First-principles data

Crystal, Symmetry, Method, Result
Ag6Zn, R-3m, DFT-r2SCAN, plasma energy ħω_p 8.52 eV; rms band velocity at the Fermi level 13.0 ×10⁵ m/s; ρλ 9.10 ×10⁻¹⁶ Ω m²; lowest Drude plasma frequency 8.21 eV; plasma frequency along the direction where it is highest 8.67 eV; best-axis ρλ 8.81 ×10⁻¹⁶ Ω m²
Ir3 Mo2 V1, "Pmmm, No. 47", DFT-r2SCAN, average volume per atom 14.4 A^3/atom